DFT results

Formula, Space group, System, Method, Remark, Result
HfC, Fm-3m, B at a vacancy trap on the C sublattice, PBEsol on rescaled r²SCAN geometries, not checked against measurements, common logarithm of the vacancy content per matrix atom that puts half of the B in B–vacancy complexes at 100 °C -36.7; common logarithm of the vacancy content per matrix atom that puts half of the B in B–vacancy complexes at 400 °C -20.1; common logarithm of the vacancy content per matrix atom that puts half of the B in B–vacancy complexes at 800 °C -12.5
corundum (Al2O3), -, "silicon–calcium complex (Si_Al–Ca_Al), charge +1, spin 1/2, about C1 symmetry, nucleus: Si with 6 O at 1.80 to 1.84 Å, part of the defect, 5.28 Å from the atom with the most spin", HSE06 hybrid DFT, the isotropic part lacks core polarization, ²⁹Si isotropic hyperfine coupling constant 0.21 MHz; silicon-29 dipolar hyperfine coupling constant (A∥ − A_iso)/2 -0.14 MHz
polar Pca2_1 Hf0.5Zr0.5O2(001) slab between the O faces of two RuO2(100) electrodes shorted together, -, "8 cation planes thick, ordered alloy, rutile RuO2 strained to fit the film, abrupt single-domain model, polarization counted from cubic fluorite, with 1/2 O removed for each outermost cation at its top interface, polarized toward the top interface, polarity named as it started, planes counted from the interface that the polarization points away from", r²SCAN+rVV10, "not checked against measurements; the film didn't stay uniform, so its phase and any polarization are only the starting ones; the relaxation didn't fully converge; an electrode reconstructed", out-of-plane polar shift between the cation and anion sublattices at cation layer 2 -0.11 Å; out-of-plane polar shift between the cation and anion sublattices at cation layer 3 -0.10 Å; out-of-plane polar shift between the cation and anion sublattices at cation layer 4 -0.09 Å; out-of-plane polar shift between the cation and anion sublattices at cation layer 5 -0.09 Å; out-of-plane polar shift between the cation and anion sublattices at cation layer 6 -0.09 Å; out-of-plane polar shift between the cation and anion sublattices at cation layer 7 -0.08 Å
substitutional Rh at the Co site 4.1 Å below the Al/Co-terminated CoAl(110) surface, -, -, rev-vdW-DF2, this method missed its lab check on pure metals, "ΔE for host + Rh(s) → host with Rh replacing one Co + Co(s, ferromagnetic) -0.77 eV"